Simulation summary

compound & case & theory & remark & C_Q(⁷¹Ga) [MHz] \\
\hline
InGaZnO$_{4}$ with an amorphous structure & Ga atom (bonded to 5 O; to 6 O without the defect; 2.54 Å from the defect) at an O vacancy (charge +2; the missing O was bonded to 1 In, 2 Ga and 1 Zn; nearest metals Ga at 2.3 Å, In at 2.4 Å, Ga at 2.5 Å, Ga at 2.8 Å and Zn at 2.9 Å) & HSE06 on r2SCAN geometries & such values missed their lab check; a learned potential made the glass & 13.4 \\